Task: estimate the r2SCAN+rVV10 shifted to the HSE06 gap result for Fr2RbCmCl6 in Fm-3m.
Answer: optical absorption edge at 10 μm⁻¹ (direct transitions only) 6.19 eV, 589 nm absorption coefficient due to k-conserving transitions 0.00 per μm and photovoltaic efficiency limit of a 0.5 μm film from direct optical transitions 0.0 %

Task: estimate the r2SCAN+rVV10 shifted to the HSE06 gap result for Na₆MgBr₆Cl₂ in Fm3̄m.
Answer: optical absorption edge at 10 μm⁻¹ (direct transitions only) 6.47 eV, 589 nm absorption coefficient due to k-conserving transitions 0.00 per μm and photovoltaic efficiency limit of a 0.5 μm film from direct optical transitions 0.0 %

Q: What does r2SCAN+U shifted to the HSE06 gap give for LaVF₆ in Fm3̄m?
A: The optical absorption edge at 10 μm⁻¹ (direct transitions only) is 7.49 eV, the 589 nm absorption coefficient due to k-conserving transitions is 0.00 per μm and the photovoltaic efficiency limit of a 0.5 μm film from direct optical transitions is 0.2 %.

Task: estimate the r2SCAN shifted to the HSE06 gap result for Li₃Sr₂IrO₆ in P1̄.
Answer: optical absorption edge at 10 μm⁻¹ (direct transitions only) 1.93 eV and photovoltaic efficiency limit of a 0.5 μm film from direct optical transitions 17.0 %

Q: What does r2SCAN shifted to the HSE06 gap give for Tl₄PbU₃O₁₂ in Im3̄m?
A: The optical absorption edge at 10 μm⁻¹ (direct transitions only) is 4.15 eV, the 589 nm absorption coefficient due to k-conserving transitions is 0.00 per μm and the photovoltaic efficiency limit of a 0.5 μm film from direct optical transitions is 0.8 %.

Task: estimate the r2SCAN shifted to the HSE06 gap result for Pr₂Zr₂O₇ in Fd3̄m.
Answer: optical absorption edge at 10 μm⁻¹ (direct transitions only) 6.41 eV, 589 nm absorption coefficient due to k-conserving transitions 0.00 per μm and photovoltaic efficiency limit of a 0.5 μm film from direct optical transitions 0.0 %

Task: estimate the r2SCAN shifted to the HSE06 gap result for MgSiF₆ in Fm3̄m.
Answer: optical absorption edge at 10 μm⁻¹ (direct transitions only) 11.24 eV, 589 nm absorption coefficient due to k-conserving transitions 0.00 per μm and photovoltaic efficiency limit of a 0.5 μm film from direct optical transitions 0.0 %

Q: What does r2SCAN+U shifted to the HSE06 gap give for AuCrO4 in P21/m?
A: The optical absorption edge at 10 μm⁻¹ (direct transitions only) is 1.13 eV and the photovoltaic efficiency limit of a 0.5 μm film from direct optical transitions is 32.6 %.

Task: estimate the r2SCAN shifted to the HSE06 gap result for Na₃Np₂VN₆ in C2/m.
Answer: optical absorption edge at 10 μm⁻¹ (direct transitions only) 1.48 eV and photovoltaic efficiency limit of a 0.5 μm film from direct optical transitions 31.5 %

Task: estimate the r2SCAN+rVV10 shifted to the HSE06 gap result for Fr₂LaInCl₆ in Fm3̄m.
Answer: optical absorption edge at 10 μm⁻¹ (direct transitions only) 4.13 eV, 589 nm absorption coefficient due to k-conserving transitions 0.00 per μm and photovoltaic efficiency limit of a 0.5 μm film from direct optical transitions 0.0 %

Task: estimate the r2SCAN+rVV10 shifted to the HSE06 gap result for Fr₂LiPuI₆ in Fm3̄m.
Answer: optical absorption edge at 10 μm⁻¹ (direct transitions only) 5.19 eV, 589 nm absorption coefficient due to k-conserving transitions 0.00 per μm and photovoltaic efficiency limit of a 0.5 μm film from direct optical transitions 1.0 %

Q: What does r2SCAN shifted to the HSE06 gap give for KBa₄Np₃O₁₂ in Im3̄m?
A: The optical absorption edge at 10 μm⁻¹ (direct transitions only) is 3.38 eV, the 589 nm absorption coefficient due to k-conserving transitions is 0.00 per μm and the photovoltaic efficiency limit of a 0.5 μm film from direct optical transitions is 2.9 %.

Q: What does r2SCAN+rVV10 shifted to the HSE06 gap give for Fr₂KGdCl₆ in Fm3̄m?
A: The optical absorption edge at 10 μm⁻¹ (direct transitions only) is 7.49 eV, the 589 nm absorption coefficient due to k-conserving transitions is 0.00 per μm and the photovoltaic efficiency limit of a 0.5 μm film from direct optical transitions is 0.0 %.

Q: What does r2SCAN shifted to the HSE06 gap give for InO(OH) in P2₁3?
A: The optical absorption edge at 10 μm⁻¹ (direct transitions only) is 4.69 eV, the 589 nm absorption coefficient due to k-conserving transitions is 0.00 per μm and the photovoltaic efficiency limit of a 0.5 μm film from direct optical transitions is 1.2 %.

Q: What does r2SCAN shifted to the HSE06 gap give for RaEuHfZrO₆ in F4̄3m?
A: The optical absorption edge at 10 μm⁻¹ (direct transitions only) is 5.38 eV, the 589 nm absorption coefficient due to k-conserving transitions is 0.00 per μm and the photovoltaic efficiency limit of a 0.5 μm film from direct optical transitions is 6.3 %.

Task: estimate the r2SCAN+U+rVV10 shifted to the HSE06 gap result for C₃H₃LiMnO₆ in P2₁3.
Answer: optical absorption edge at 10 μm⁻¹ (direct transitions only) 6.66 eV, 589 nm absorption coefficient due to k-conserving transitions 0.00 per μm and photovoltaic efficiency limit of a 0.5 μm film from direct optical transitions 0.0 %

Q: What does r2SCAN+rVV10 shifted to the HSE06 gap give for Cs₂AgScI₆ in Fm3̄m?
A: The optical absorption edge at 10 μm⁻¹ (direct transitions only) is 3.26 eV, the 589 nm absorption coefficient due to k-conserving transitions is 0.00 per μm and the photovoltaic efficiency limit of a 0.5 μm film from direct optical transitions is 2.8 %.

Q: What does r2SCAN+U shifted to the HSE06 gap give for NaNi(SO₄)₂ in P3̄?
A: The optical absorption edge at 10 μm⁻¹ (direct transitions only) is 1.29 eV and the photovoltaic efficiency limit of a 0.5 μm film from direct optical transitions is 29.2 %.

Task: estimate the r2SCAN+U shifted to the HSE06 gap result for pyrite-type NiF₂.
Answer: optical absorption edge at 10 μm⁻¹ (direct transitions only) 6.51 eV, 589 nm absorption coefficient due to k-conserving transitions 0.00 per μm and photovoltaic efficiency limit of a 0.5 μm film from direct optical transitions 0.0 %

Q: What does r2SCAN+U shifted to the HSE06 gap give for Fr2CeAgCl6 in Fm-3m?
A: The optical absorption edge at 10 μm⁻¹ (direct transitions only) is 6.13 eV, the 589 nm absorption coefficient due to k-conserving transitions is 0.00 per μm and the photovoltaic efficiency limit of a 0.5 μm film from direct optical transitions is 0.0 %.

Q: What does r2SCAN shifted to the HSE06 gap give for NaRaH₃ in Pm3̄m?
A: The optical absorption edge at 10 μm⁻¹ (direct transitions only) is 4.18 eV, the 589 nm absorption coefficient due to k-conserving transitions is 0.00 per μm and the photovoltaic efficiency limit of a 0.5 μm film from direct optical transitions is 0.0 %.

Task: estimate the r2SCAN shifted to the HSE06 gap result for NpSnF6 in Fm-3m.
Answer: optical absorption edge at 10 μm⁻¹ (direct transitions only) 4.55 eV, 589 nm absorption coefficient due to k-conserving transitions 0.00 per μm and photovoltaic efficiency limit of a 0.5 μm film from direct optical transitions 0.0 %

Task: estimate the r2SCAN shifted to the HSE06 gap result for BaEuInNbO₆ in F4̄3m.
Answer: optical absorption edge at 10 μm⁻¹ (direct transitions only) 2.95 eV, 589 nm absorption coefficient due to k-conserving transitions 0.00 per μm and photovoltaic efficiency limit of a 0.5 μm film from direct optical transitions 5.9 %

Task: estimate the r2SCAN+U shifted to the HSE06 gap result for ZnCoCr₄O₈ in F4̄3m.
Answer: optical absorption edge at 10 μm⁻¹ (direct transitions only) 4.75 eV, 589 nm absorption coefficient due to k-conserving transitions 0.00 per μm and photovoltaic efficiency limit of a 0.5 μm film from direct optical transitions 0.0 %